Task: estimate the transition-state theory on ωB97M-V//r2SCAN+rVV10 result for the reaction O-H* + Ru(dmpd)2 → O-Ru(dmpd)* + Hdmpd (Ru(dmpd)2 = bis(2,4-dimethylpentadienyl)ruthenium) at a full inhibitor layer of bis(dimethylamino)dimethylsilane (bound by SiMe2(NMe2)2 + H* → SiC4H12N* + C2H7N; 2.1 per nm²) on OH-terminated amorphous SiO₂ (4.1 OH nm⁻²) (surface cell area 1.45 nm², p = 10 Pa) (remark: not checked against measurements; one patch of a glass that a learned potential made; the separated products may be too high; the slab has a lower form; with estimated vibrations).
Answer: Ea,des of the gaseous product at 250 °C (Arrhenius) 0.96 eV and 250 °C desorption rate constant of the gaseous product, as log10(k/s⁻¹) 10.4